First-principles data

formula, space group, method, formation enthalpy [eV/atom]
Li2Ge2Se3, C2/m, GGA-PBEsol, -0.59